At the HSE03 level, tetragonal MnCuCo₄Sn₂ in P4/mmm (1 + 1 superlattice) (remark: doubtful: it relaxed to a cell whose proportions differ from the given one's by over 8%) shows a net moment of 1.4 μB/atom.
At the r²SCAN level, tetragonal CaMg₂Sb₂ in I4/mmm (remark: doubtful: the gap is so narrow that the bands may be inverted) shows a hole mass (harmonic mean over directions) of 0.294 m_e.
At the r²SCAN level, tetragonal HoTiGe in P4/nmm shows a net moment of 1.8 μB/atom.
At the LAK level, trigonal HfNbSeSTe₂ in P3m1 (1 + 1 superlattice) shows a density of states within about 0.4 eV of the Fermi level of 0.462 states/eV per atom.
At the TM level, monoclinic GeAsSe in C2/m (remark: doubtful: it includes the strain energy of another functional's geometry) shows an energy of formation of -0.1 eV/atom.
According to HSE06, tetragonal NiSiGe in P4/nmm (1 + 1 superlattice) has a bulk modulus of 142 GPa.
At the PBEsol level, AgGaSeS in P-4m2 (2 + 2 superlattice) shows an elastic constant C44 of 26.12 GPa, a Poisson's ratio (Hill average) of 0.362, a longitudinal speed of sound in a polycrystal of 4.168 km/s, a transverse speed of sound in a polycrystal of 1.938 km/s and an elastic Debye temperature of 229.9 K.
At the r2SCAN+rVV10 level, a nanosheet of PbAt₂ (two layers, parallel, At over a deeper At) shows an electron affinity of 3.8 eV.
At the rev-vdW-DF2 level, ZrTaC2 in R-3m (1 + 1 superlattice) shows a volume of 12 Å³/atom.
At the PBEsol+DMFT level, a nanosheet of Ni₃GeTe₂ (two layers, turned 180°, Te over Ge) shows a largest lasting moment of a d shell in the paramagnet of 0.079 μB, a largest instantaneous moment of a d shell of 0.991 μB and a mass enhancement of the quasiparticles of 1.248.
According to HSE06, trigonal CaSn₂S₃ in P3̄m1 has a theoretical band gap of 0.9 eV.
At the HSE06 level, monoclinic AlGaTeSSe in Cc (1 + 1 superlattice) shows a theoretical band gap of 2.7 eV.
At the PET-OMat-S (machine-learned potential) level, BaSrAg4Al2 in Amm2 (1 + 1 superlattice) shows an energy of formation of -0.2 eV/atom.
At the rMS-RPBEl level, NaTmS2 in R-3m shows a net moment of 0.5 μB/atom.
According to r²SCAN, tetragonal Sc₂SeSF₂ in P4mm (1 + 1 superlattice) has a hole mass (harmonic mean over directions) of 0.514 m_e.
At the PET-OMat-S (machine-learned potential) level, tetragonal LuSe₂ in P4/nmm shows an energy of formation of -1.5 eV/atom.
According to MACE-MPA-0 (machine-learned potential), tetragonal YNi₂SiGe in P4/nmm (1 + 1 superlattice) has an elastic constant C44 of 71.36 GPa, a highest zone-centre vibration of the computed cell of 341.5 cm⁻¹, a Poisson's ratio (Hill average) of 0.299, a longitudinal speed of sound in a polycrystal of 5.473 km/s, a transverse speed of sound in a polycrystal of 2.930 km/s and an elastic Debye temperature of 390.5 K.
At the r²SCAN level, Ag5Pd5Sn2 in Pmma (2 + 2 superlattice) shows a density of states within about 0.4 eV of the Fermi level of 0.360 states/eV per atom.
According to HSE06+D3, a nanosheet of NiO₂ (nickel dioxide) has an electron affinity of 6.7 eV.
According to rSCAN, monoclinic Li₃AgH₄S₄ in P2 has a hole mass (harmonic mean over directions) of 1.080 m_e.
At the r²SCAN level, orthorhombic ordered PbHf₀.₅Zr₀.₅O₃ in Amm2 (1 + 1 superlattice) shows a density of 8.975 g/cm³, a mean distance to the nearest neighbour of 2.097 Å, a lattice constant a of 8.251 Å, a lattice constant b of 5.860 Å, a lattice constant c of 5.970 Å and a mean distance from Hf to its 6 nearest neighbours of 2.088 Å.
At the r²SCAN level, Zr4SiGe in P4/nbm (1 + 1 superlattice) shows a density of states within about 0.4 eV of the Fermi level of 0.492 states/eV per atom.
At the PBEsol level, tetragonal NbZnCd₂ in P4/mmm shows a density of states within about 0.4 eV of the Fermi level of 0.439 states/eV per atom.
At the r²SCAN level, monoclinic ordered AlGaSe₁.₅S₀.₅Te in Cm (1 + 1 superlattice) shows a hole mass (harmonic mean over directions) of 0.586 m_e.